## C2/c Bi2Se3O10(100) contacted by Pm-3m AuZn(110)
r2SCAN+rVV10 with HSE06 band edges results
remark: this method failed a lab check: a barrier's change between two metals on one substrate
n-SBH: 1.03 eV
p-SBH: 3.66 eV

## Pna21 BiInO3(010) contacted by P21/m TaSe3(001)
r2SCAN+rVV10 with HSE06 band edges results
remark: this method failed a lab check: a barrier's change between two metals on one substrate
n-SBH: 1.55 eV
p-SBH: 2.28 eV

## monolayer ZrSe3 on Al(111)
r2SCAN+rVV10 with HSE06 band edges results
remark: the sheet didn't stay whole; this method failed a lab check: a barrier's change between two contacts, against spectra
n-SBH: 0.220 eV
p-SBH: 1.00 eV

## Fm-3m LaBi(100) on Pnma SrGd2O4(001)
r2SCAN+rVV10 with HSE06 band edges results
remark: this method failed a lab check: a barrier's change between two metals on one substrate; 4f levels left out
n-SBH: 1.77 eV
p-SBH: 3.32 eV

## P-62m Pd2Si(10-10) on F-43m BeSe(110)
r2SCAN+rVV10 with HSE06 band edges results
remark: this method failed a lab check: a barrier's change between two metals on one substrate
n-SBH: 1.68 eV
p-SBH: 1.66 eV

## I4/mmm Sr2TiO4(001) contacted by Pm-3m YMg(100)
r2SCAN+rVV10 with HSE06 band edges results
remark: this method failed a lab check: a barrier's change between two metals on one substrate
n-SBH: -0.0789 eV
p-SBH: 3.61 eV

## I4/mmm RbAgO(110) contacted by Pnma Ni2Si(101)
r2SCAN+rVV10 with HSE06 band edges results
remark: this method failed a lab check: a barrier's change between two metals on one substrate
n-SBH: 0.785 eV
p-SBH: 2.10 eV

## P-62m CaP(10-10) contacted by Pm-3m Sc3InN(110)
r2SCAN+rVV10 with HSE06 band edges results
remark: this method failed a lab check: a barrier's change between two metals on one substrate
n-SBH: 0.465 eV
p-SBH: 0.562 eV

## Ru(0001) deposited on ZrO2(100) (polar orthorhombic hafnia type)
r2SCAN+rVV10 with HSE06 band edges results
n-SBH: 1.72 eV

## P63/mmc MoS2(0001) contacted by Im-3m V(110), coincidence cell 2
r2SCAN+rVV10 with HSE06 band edges results
remark: this method failed a lab check: a barrier's change between two metals on one substrate
n-SBH: 0.761 eV
p-SBH: 0.685 eV

## P63/mmc InSe(0001) contacted by P63/mmc Re(0001)
r2SCAN+rVV10 with HSE06 band edges results
remark: this method failed a lab check: a barrier's change between two metals on one substrate
n-SBH: -0.0739 eV
p-SBH: 1.20 eV

## monolayer α-In2Se3 (tetrahedral In down) in contact with Ti3C2Cl2
r2SCAN+rVV10 with HSE06 band edges results
remark: this method failed a lab check: a barrier's change between two contacts, against spectra
n-SBH: 0.382 eV
p-SBH: 1.16 eV

## C2/m Lu2Si2O7(110) contacted by Fm-3m Ca(111)
r2SCAN+rVV10 with HSE06 band edges results
remark: this method failed a lab check: a barrier's change between two metals on one substrate
n-SBH: 1.09 eV
p-SBH: 5.63 eV

## monolayer PdSe2 in contact with Ta(110)
r2SCAN+rVV10 with HSE06 band edges results
remark: the sheet didn't stay whole; this method failed a lab check: a barrier's change between two contacts, against spectra
n-SBH: 1.05 eV
p-SBH: 1.19 eV

## R-3m KBiS2(10-14) contacted by Fm-3m Ag(110)
r2SCAN+rVV10 with HSE06 band edges results
remark: this method failed a lab check: a barrier's change between two metals on one substrate
n-SBH: -0.00573 eV
p-SBH: 1.70 eV

## I-42m Ag2ZnSnS4(001) contacted by Fm-3m Al(100)
r2SCAN+rVV10 with HSE06 band edges results
remark: this method failed a lab check: a barrier's change between two metals on one substrate
n-SBH: 0.391 eV
p-SBH: 0.934 eV

## Tl(0001) deposited on SiO2(100) (rutile type)
r2SCAN+rVV10 with HSE06 band edges results
n-SBH: 1.89 eV

## P63/mmc V2AlC(0001) on Fddd Ag2SO4(001)
r2SCAN+rVV10 with HSE06 band edges results
remark: this method failed a lab check: a barrier's change between two metals on one substrate
n-SBH: 0.600 eV
p-SBH: 2.56 eV

## Al3Sc(111) deposited on rock salt-structured NaCl(110)
r2SCAN+rVV10 with HSE06 band edges results
n-SBH: 2.51 eV

## P6422 TaSi2(0001) on P212121 BaSiO3(001)
r2SCAN+rVV10 with HSE06 band edges results
remark: this method failed a lab check: a barrier's change between two metals on one substrate
n-SBH: 1.10 eV
p-SBH: 5.36 eV

## Fm-3m Pb(111) on R-3m KYS2(0001), fit 2
r2SCAN+rVV10 with HSE06 band edges results
remark: this method failed a lab check: a barrier's change between two metals on one substrate
n-SBH: 2.88 eV
p-SBH: 0.371 eV

## F-43m HoNiSb(100) contacted by Fm-3m Ag(100)
r2SCAN+rVV10 with HSE06 band edges results
remark: this method failed a lab check: a barrier's change between two metals on one substrate; 4f levels left out
n-SBH: 0.208 eV
p-SBH: 0.206 eV

## monolayer MoSSe (S side down) on As(0001)
r2SCAN+rVV10 with HSE06 band edges results
remark: this method failed a lab check: a barrier's change between two contacts, against spectra
n-SBH: 0.201 eV
p-SBH: 1.75 eV

## InGaAs2(110) with a Bi overlayer
r2SCAN with HSE06 band edges results
remark: this method failed a lab check: a barrier's change between two contacts on one III–V crystal; this method failed a lab check: a barrier's change between two nitrides or other such compounds on Si or Ge
n-SBH: 0.0184 eV
p-SBH: 0.501 eV

## Fm-3m K2S(111) contacted by Pmmn Ag3Sn(100)
r2SCAN+rVV10 with HSE06 band edges results
remark: this method failed a lab check: a barrier's change between two metals on one substrate
n-SBH: 1.84 eV
p-SBH: 1.52 eV

## W(110) deposited on B-type pentoxide-structured Nb2O5(111)
r2SCAN+rVV10 with HSE06 band edges results
n-SBH: 0.425 eV

## HfxZr1−xO2 (x = 0.9) gate dielectric on 4H-SiC
r2SCAN with hybrid band edges results
remark: a learned potential made the glass; this method failed a lab check: barrier for electrons
conduction band offset (Hf0.9Zr0.1O2 relative to 4H-SiC): 0.935 eV

## P212121 Ag2GeO3(001) contacted by I41md NbP(001)
r2SCAN+rVV10 with HSE06 band edges results
remark: this method failed a lab check: a barrier's change between two metals on one substrate
n-SBH: -0.0655 eV
p-SBH: 1.30 eV

## Pnma Ca2Sn(001) contacted by Fm-3m Cu(100)
r2SCAN+rVV10 with HSE06 band edges results
remark: this method failed a lab check: a barrier's change between two metals on one substrate
n-SBH: 0.459 eV
p-SBH: -0.0793 eV

## Pt on CdTe(001)
r2SCAN with HSE06 band edges results
remark: this method failed a lab check: a barrier's change between two contacts on one III–V crystal; this method failed a lab check: a barrier's change between two nitrides or other such compounds on Si or Ge
n-SBH: 0.335 eV
p-SBH: 0.908 eV
experimental value: Pt on CdTe: Schottky barrier for electrons 0.89 eV (300 K, n-type), Schottky barrier for holes 0.75 eV (p-type)

## P63/mmc C(0001) on I-42d CaGeN2(100), fit 2
r2SCAN+rVV10 with HSE06 band edges results
remark: this method failed a lab check: a barrier's change between two metals on one substrate
n-SBH: 3.15 eV
p-SBH: 0.862 eV

## Rh(001) deposited on TiO2-terminated cubic perovskite-structured SrTiO3(001)
r2SCAN+rVV10 with HSE06 band edges results
n-SBH: 0.784 eV